Calculated properties

compound	symmetry	method	result
monoclinic C4H17B11	P21/m, #11	r²SCAN+rVV10	second-order elastic constant C46 -2.0 GPa
monoclinic IrPd3B2	C2/m, #12	r2SCAN	cell volume per atom 12.7 Å3/atom
orthorhombic Sr3CuGa2	Pnma, #62	r2SCAN	number of 3d electrons per copper atom in filled states 9.8; occupied Cu 3d band centre relative to EF -3.02 eV; number of 4s electrons per gallium atom in filled states 1.7; occupied Ga 4s band centre relative to EF -5.84 eV; number of 4p electrons per gallium atom in filled states 3.1; occupied Ga 4p band centre relative to EF -1.19 eV
RbTmSeS	R3m	r²SCAN+rVV10	electron effective mass 0.51 m_e